crystal, symmetry, case, functional, result
ruthenium monoaluminide (RuAl), Pm3̄m, "surface step running in the [010] direction on the (100) facet with aluminum termination, unreconstructed, one layer high, from the vicinal (401) surface with terraces 11.9 Å wide, lowest-energy edge termination in PBEsol at midway chemical potentials, whose least coordinated atom is Al with 6 neighbours, with 0.5 more Al atoms per period than the crystal and its terraces would have, for the Al atom with 12 neighbours within 3.09 Å", DFT-PBEsol, atomic shift from the bulk-truncated position perpendicular to the vicinal plane (positive toward the vacuum) -0.06 Å; average relative bond-length change Δd/d_bulk -1.1 %
elemental ruthenium (Ru), P6₃/mmc, "[12̄10] step (for a miscut toward (101̄0)) on the (101̄1) surface, unreconstructed, terrace ending in a close pair of planes, one layer high, from the vicinal (30-32) surface with terraces 13.4 Å wide, second lowest-energy edge termination in PBEsol, whose least coordinated atom is Ru with 6 neighbours, for the Ru atom with 6 neighbours within 3.15 Å", DFT-PBEsol, atomic shift from the bulk-truncated position perpendicular to the vicinal plane (positive toward the vacuum) -0.14 Å; average relative bond-length change Δd/d_bulk -2.7 %; mean energy of the filled d states (E_F set to zero) -2.33 eV